When TaV₂O₆ (P4₂/mnm) is calculated with r²SCAN+U with the gap of HSE06, with independent particles, the k_film(193 nm) is 0.98 and the Re(ñ) of the film at 193 nm is 2.34.